Computed values

- amorphous 2:3:1 indium-gallium-zinc oxide, O atom (bonded to 2 In, 1 Ga and 1 Zn; 3.29 Å from the defect) at an O vacancy holding one H (charge -1; as H on metal; the missing O was bonded to 3 In and 1 Ga; nearest metals Ga at 2.0 Å, In at 2.3 Å, In at 2.3 Å, In at 2.4 Å and Ga at 2.8 Å): LAK on r2SCAN geometries (remark: such values missed their lab check; a learned potential made the glass; it may ionize in a larger cell; metals trap two of the electrons, and in HSE06 such forms are almost never as stable as charge +1; includes a lasting rearrangement of the glass) quadrupole coupling C_Q of ¹⁷O -4.04 MHz
- otherwise hydrogen-terminated Si(110) surface, band of the bend of SiH bonded to three Si (8 modes per cell) at the reacting site after the step SnCl4(g) → SnCl3* + Cl* (at two bonded surface atoms (bare Si and bare Si)), 1.3 nm² cell: r2SCAN+rVV10 (remark: the product may have lower forms) harmonic wavenumber of the band's lowest mode 606 cm-1, harmonic wavenumber of the band's highest mode 655 cm-1
- the reaction Si2H6* → 2 SiH3* on Mo(110) precovered with 7.1 F per nm², 1.12 nm² cell: rev-vdW-DF2 (remark: not checked against measurements; the layer rearranges into a higher form than its reference, and a lower one may exist; an adsorbate has partly split; an adsorbed state may be short-lived; it may split as it lands) reaction energy (each species adsorbed separately) 0.26 eV
- tetragonal TaTiN2 [I41/amd, no. 141], Cr substitutional on Ti, an ordered alloy: r2SCAN Bader charge of Cr 1.55 e, magnetic moment of Cr 2.48 μB, relaxation volume 0.0 Å³, shortest Cr-N distance 2.08 Å
- monoclinic HfO2, C substitutional on O paired with a Lu substitutional on Hf, in its lowest form at each charge: HSE06 (remark: not checked against measurements) relaxation volume (charge +3, Fermi level at the valence band top) 9.5 Å³, relaxation volume (charge +3, Fermi level at the conduction band bottom) 9.7 Å³, slope of the formation energy with tensile biaxial strain in the (001) plane (charge +3, Fermi level at the valence band top) -153 meV/%, slope of the formation energy with tensile strain under uniaxial stress along [100] (charge +3, Fermi level at the valence band top) 11 meV/%
- Mn(C5H7O2)(H2O)4²⁺ (aq), octahedral, quintet, ligand bound by 2 carbonyl O; ligand, in any protonation state: acetylacetonate: B3LYP-D4/C-PCM with no outer waters O-H bond length of the most positive H 0.974 Å, zero-point energy 552.7 kJ/mol, coordination number of Mn 6
- bixbyite In2O3 [Ia-3, no. 206], Zr substitutional on In paired with the O self-interstitial, charge 0, spin 1/2, on the In site with 6 O at a mean 2.19 Å, about C1 symmetry, nucleus: In with 6 O at 2.12 to 2.27 Å, 2.59 Å from the atom with the most spin: PBEsol on HSE06 geometries (remark: this charge is never the stable one; the isotropic part lacks core polarization) isotropic ¹¹⁵In hyperfine coupling a -49.2 MHz, axial ¹¹⁵In hyperfine coupling b (A∥ = a + 2b) 2.96 MHz
- F-43m InSb containing 4.5×10²⁰ cm⁻³ of Be_In defects (3.12% of In sites), periodic array of neutral dopants, at the undoped r2SCAN+rVV10 lattice, no spin-orbit coupling: LAK on r2SCAN geometries (remark: not checked against measurements) number of free holes per dopant 1
- NH3(ads) on Cl-precovered Ru(0001) with an Cl areal density of 6.9 × 10^14 cm⁻², 1.02 nm² cell: rev-vdW-DF2 (remark: this method missed its lab check on clean surfaces) adsorption energy (negative if bound) -1.15 eV, change in adsorption energy from the clean surface (positive if weaker) 0.03 eV
- amorphous Al2O3 bearing 7.2 OH groups per square nanometer, Zr atom (bonded to 3 N and 5 C) of intact adsorbed ZrCp(NMe2)3, coverage 0.45 per nm²: r2SCAN+rVV10 (remark: one small patch, and a learned potential made the glass; the surface is metastable, as it has a lower form; at best metastable, as a reacted form is lower; a bond of the surface opens) shortest bond length Zr-N 2.04 Å, longest bond length Zr-N 2.36 Å, shortest bond length Zr-C 2.51 Å, longest bond length Zr-C 2.54 Å, height above the adsorbate-free surface's top heavy atom 1.7 Å
- AlN, B substitutional on Al paired with a Sc substitutional on Al, charge +1, spin 1/2, about Cs symmetry, nucleus: Al with 4 N at 1.86 to 1.89 Å, 1.89 Å from the atom with the most spin, mean of 2 alike: r2SCAN on HSE06 geometries (remark: the isotropic part lacks core polarization) isotropic ²⁷Al hyperfine coupling a -27.6 MHz, axial ²⁷Al hyperfine coupling b (A∥ = a + 2b) 1.05 MHz
- GaN(10-10) surface with one NH2 bonded to each topmost Ga atom and one H to each topmost N atom, reaction N-GaMe2* + N2H4 → N-GaMe(NHNH2)* + CH4 (co-reactant's ligand exchange; following N-H* + GaMe3 → N-GaMe2* + CH4; the grafted Ga is bonded to one N and one NH2 of the surface), 0.99 nm² cell: transition-state theory on r2SCAN+rVV10 (remark: this method missed its lab check on barriers) log10 of the rate constant of crossing the barrier in s⁻¹ (from the adsorbed state, 100 °C) -11.8, log10 of the rate constant of crossing the barrier in s⁻¹ (from the adsorbed state, 200 °C) -6.6, log10 of the rate constant of crossing the barrier in s⁻¹ (from the adsorbed state, 300 °C) -3.1, log10 of the rate constant of crossing the barrier in s⁻¹ (from the adsorbed state, 400 °C) -0.7
- clausthalite (PbSe), interstitial P: r2SCAN+rVV10 (remark: this charge state isn't settled) distance from the P atom to its nearest neighbour, Se (charge +3) 2.24 Å, distance from the P atom to its nearest neighbour, Se (charge 0) 2.18 Å, distance from the P atom to its nearest neighbour, Se (charge -1) 2.20 Å
- diffusion of the interstitial O along the coincidence interface of RuAl(110) with Ta-terminated WC-type TaN(0001), matched at 6:10 surface cells, rotated by 24.7°, TaN strained by 1.6% and -0.5%: r2SCAN (remark: this method missed its lab check; an idealized interface) segregation energy from the same defect in bulk RuAl (negative if bound) -1.70 eV
- the product complex of the gas-phase ligand exchange Nb((CH3)3CN)(N(CH3)2)3 + SiH2I2 → Nb((CH3)3CN)(N(CH3)2)2I + SiH2IN(CH3)2, singlet: PBE0-D3(BJ)//ωB97X-D3(BJ) (remark: not checked against measurements) enthalpy at 298 K relative to the separated reactants -158.7 kJ/mol
- the gas-phase silylation Sc(acac)3 + SiH4 → Sc(SiH3)(acac)2 + Hacac, Hacac: acetylacetone (enol), acac: acetylacetonate: ωB97X-D3(BJ) reaction entropy at 298 K and 1 bar 66.0 J/(mol K), zero-point contribution to the reaction enthalpy 6.8 kJ/mol
- wurtzite InN [P63mc], interstitial Pd: r2SCAN with HSE06 band edges (remark: a lower state may be missing; a further charge may be stable; this method missed its lab check) highest stable charge 2 e, lowest stable charge 0.00 e
- bare CoSi2(111) slab whose topmost trilayer is Si–Co–Si, I atom (bonded to Si, and to Co of the surface) of intact adsorbed SiI4, coverage 0.91 per nm²: r2SCAN ΔSCF on r2SCAN+rVV10 geometries (remark: its lab check passed, but had no case like this; at best metastable, as a reacted form is lower) core-level I 3d5/2 binding energy (from the Fermi level, calibrated to one measured line) 620.07 eV
- the reaction Al(CH3CH(CH2)CH3)2(Me-amd)* → Al(CH3CH(CH2)CH3)2* + Me-amd* on Al-terminated Ni2Al3(10-11), Me-amd: N,N'-dimethylacetamidinate: harmonic transition-state theory on r2SCAN+rVV10//rev-vdW-DF2 (remark: the same calculation in rev-vdW-DF2 missed its lab check on barriers) log10 of the forward rate constant in s⁻¹ (200 °C) 9.3, log10 of the forward rate constant in s⁻¹ (300 °C) 10.2, log10 of the forward rate constant in s⁻¹ (400 °C) 10.9, log10 of the backward rate constant in s⁻¹ (300 °C, per site at unit coverages) 4.1, log10 of the reaction probability per collision from the gas (300 °C) 0.0
- RuAl film grown by thermal ALD from sequential RuH2(PF3)4 and AlH(CH3)2 exposures, in that order, on Al-terminated RuAl(100), doses: 10 Pa for 2 s then 100 Pa for 10 s, with 5 s purges: a mean-field microkinetic model on optB88-vdW//rev-vdW-DF2 (worse than guessing on published processes) (remark: this model missed its lab check; growth from the precursor alone may be false; no growth of RuAl, with solid AlP favoured; that may be false, as this functional puts deposition too far uphill) net Ru growth per cycle (200 °C) 0.0066 atoms/nm²
- amorphous In-Ga-Zn oxide (In:Ga:Zn = 1:3:6), In atom (bonded to 4 O; 2.99 Å from the defect) at interstitial H (charge -1; as H on metal; nearest metals Ga at 1.6 Å, Ga at 2.0 Å, Ga at 2.9 Å, In at 3.0 Å and Zn at 3.3 Å): LAK on r2SCAN geometries (remark: such values missed their lab check, which had only other elements; a learned potential made the glass; usually not the lowest form at this charge) quadrupole coupling C_Q of ¹¹⁵In -166 MHz
- AlAs, Cr substitutional on Al, charge -1, 4 unpaired electrons, no free-carrier scattering, 1e20 defects/cm³: PBEsol (partly with r2SCAN force constants) + T-matrix and Boltzmann transport (remark: the same calculation in r2SCAN missed its lab check on dopants that give free carriers; the defect's scattering is probably a little low; leaves out scattering by the defect's spin or reorientation; from a small supercell, whose images affect the defect strongly; sensitive to a small gap between the defect's levels) reduction of the lattice thermal conductivity at 300 K 72 %, added thermal resistivity at 300 K 36 m K/kW
- amorphous Si2N2O terminated with 1.7 NH2, 3.4 OH and 3.4 NH groups per nm², etch step (*N)(*O)2Si(NH2) + HF(g) + HF(g) → (*N)(*O)SiF(NH2) + *OH + HF(g) (HF breaking the Si-O back bond, with a second HF as the proton's relay), at the Si that starts bonded to O at 1.63, O at 1.64, N at 1.71 and N at 1.72 Å, whose 1.63 Å bond breaks, 1.18 nm² cell: HSE06-D3(BJ)//r2SCAN+rVV10 (remark: r2SCAN+rVV10 missed its lab check on barriers; a higher saddle may lie on the way; its edge-sharing tetrahedra may be unusually reactive; one patch of a glass that a learned potential made; one site of one small amorphous model; the surface is metastable, as it has a lower form) activation barrier (from the adsorbed state) 1.21 eV, transition-state energy (relative to the separated reactants) -0.42 eV, reverse barrier (from the adsorbed products) 0.52 eV
- amorphous 10:1:1 indium-gallium-zinc oxide, O atom (bonded to 2 In and 1 Ga; 2.94 Å from the defect) at an O vacancy with one H 2.7 Å away (charge -1; as H on metal; the missing O was bonded to 3 In; the metals nearest to the vacant site are Ga at 1.6 Å, In at 2.1 Å, In at 2.1 Å, In at 2.2 Å and In at 3.9 Å): HSE06 on r2SCAN geometries (remark: such values missed their lab check; a learned potential made the glass; it may ionize in a larger cell; metals trap two of the electrons, and in HSE06 such forms are almost never as stable as charge +1) quadrupole coupling C_Q of ¹⁷O 4.28 MHz